First-principles data

At the r2SCAN+rVV10 level, Rb2SnAs2 [Ibam] shows a largest eigenvalue of κ_lat (r2SCAN, phonon BTE, T = 300 K) of 1.36 W m-1 K-1.